First-principles data

Formula; Space group; Theory; ΔHf [eV per atom]
Zr4Pd2O; Fd-3m; DFT (r2SCAN); -1.25